Simulation summary

r²SCAN+rVV10 with HSE06 band edges run on orthorhombic HgCd2SeS2 (Cmc2_1), vanadium at the Cd position (remark: further charges may be stable) finished: zero-phonon line energy E_ZPL for capture of an electron by the defect with charge +2 = 1.12 eV, relaxation energy E_rel (electron capture, initial charge +2) = 0.35 eV, ⟨ħω⟩ (e⁻ capture, initial q = +2) = 34 meV, classical nonradiative multiphonon (NMP) barrier for electron capture in charge state +2 = 0.41 eV, Eem (radiative e⁻ capture, initial charge +2) = 0.77 eV, emission bandwidth at 300 K for electron capture by a center of charge +2 = 0.34 eV
HSE run on trigonal Sr3Ga3SbSi2O14 (P321), W_Sb finished: (+/0) donor level above the valence band = 3.98 eV, (+/0) donor level below the conduction band = 1.54 eV, (0/-) acceptor level above the valence band = 4.95 eV, (0/-) acceptor level below the conduction band = 0.56 eV